harmonic transition-state theory on RPBE//rev-vdW-DF2 gives the reaction Rh(CH2CHCHCH2)(Cp)* → Rh(Cp)* + CH2CHCHCH2* on Rh(111) precovered with 5.7 NH per nm² (1.57 nm² cell) (remark: an adsorbate's ring lies on the surface, and has nearly left its metal; an adsorbed state may be short-lived; the barrier may be too high, as the path starts above the reactants' lowest state; the saddle has no imaginary mode on a rigid slab; DFT didn't follow the whole path; may be too fast, as any rise to the separated fragments isn't counted; the reactant is unbound in this method, so this means little) a log10 of the rate constant of the forward reaction in s⁻¹ at 200 °C of 3.6, a log10 of the rate constant of the forward reaction in s⁻¹ at 300 °C of 5.3 and a log10 of the rate constant of the forward reaction in s⁻¹ at 400 °C of 6.4.